Compound, System, Method, Remark, ⁷¹Ga quadrupole coupling C_Q (eQV_zz/h) [MHz]
low-density amorphous InGaZnO4 (5.53 g/cm³), "Ga atom (bonded to 4 O; 3.10 Å from the defect) at interstitial H (charge -1; as a hydroxyl; nearest metals In at 2.6 Å, Ga at 2.6 Å, Ga at 3.1 Å, In at 3.3 Å and Ga at 3.4 Å)", HSE06 on r2SCAN geometries, "such values missed their lab check; a learned potential made the glass; metals trap two of the electrons, and in HSE06 such forms are almost never as stable as charge +1", 25.9